Calculated properties

We ran vdW-DF-cx on K₄Ga₄SSe₇ (space group P3m1) (remark: doubtful: it includes the strain energy of another functional's geometry) and found that its E_form is -0.12 eV per atom.